{"compound": "MgGa2Se2Te2", "space_group": "P1, triclinic", "method": "r2SCAN meta-GGA", "energy of formation [eV/atom]": -0.75}
{"compound": "Y4ZrN5", "space_group": "I4/m, tetragonal", "system": "Zr_Y^{×} center, vs. pure elements, 30 atoms/cell", "method": "DFT (PBEsol)", "defect formation energy [eV]": -0.04}
{"compound": "BaSr3Au6", "space_group": "Amm2, orthorhombic", "method": "r2SCAN meta-GGA", "density of states within about 0.4 eV of the Fermi level [states/eV per atom]": 0.415, "energy of mixing from Ba2Au3 and Sr2Au3 in the Cmcm structure [meV/atom]": 18.84}
{"compound": "Ba3SrNb2O9", "space_group": "P-3m1", "system": "As substituting for O (6-fold site), 1 in 18", "method": "DFT-LDA", "computed gap between filled and empty levels [eV]": 0.000}
{"compound": "HgTl4S2", "space_group": "P-1, triclinic", "system": "(100) facet, t_film = 3.9 Å", "method": "HISS+SOC", "remark": "doubtful: it includes the strain energy of another functional's geometry", "surface energy [J/m2]": 0.16}
{"compound": "BaLaNO", "space_group": "Pca2_1, orthorhombic", "system": "(100) facet, t_film = 11.1 Å", "method": "MS1", "electron affinity [eV]": 1.03}
{"compound": "Al6C3N2", "space_group": "R-3m, rhombohedral", "system": "Nb_Al center (next to 1 N), 1 out of 24", "method": "r²SCAN+D3(BJ)", "substitution energy [eV]": 2.08}
{"compound": "CaCu2O3", "space_group": "Pmmn", "system": "Rh substituting for Cu, 12.5% Rh", "method": "r2SCAN meta-GGA", "lattice constant a [Å]": 4.042, "lattice constant b [Å]": 10.29, "lattice constant c [Å]": 3.589, "mean distance from the doped site to its 4 nearest neighbours [Å]": 2.011, "change in volume per atom [%]": 2.331}
{"compound": "LiPtSn", "space_group": "F-43m", "method": "SevenNet-l3i5 (machine-learned potential)", "shear modulus (Hill average) [GPa]": 14.49, "Young's modulus (Hill average) [GPa]": 41.07, "elastic constant C11 [GPa]": 98.37, "elastic constant C12 [GPa]": 75.36, "elastic constant C44 [GPa]": 16.90, "Poisson's ratio (Hill average)": 0.418}
{"compound": "In2Ga6P3As5", "space_group": "P1, triclinic", "system": "As_Ga^{×} center (site 4 of 6), 32 atoms per supercell", "method": "HSE06 hybrid DFT", "computed widest gap near the Fermi level [eV]": 0.314, "computed gap between filled and empty levels [eV]": 0.314}
{"compound": "Cs2SrMgBi2", "space_group": "P-4m2, tetragonal", "method": "DD-r²SCANH", "computed widest gap near the Fermi level [eV]": 1.462, "computed gap between filled and empty levels [eV]": 1.462}
{"compound": "Mg3Pb4S3Se4", "space_group": "Cm, monoclinic", "system": "As_Se center (site 4 of 4), 1 out of 12", "method": "AM05", "remark": "doubtful: it includes the strain energy of another functional's geometry", "substitution energy [eV]": 1.77}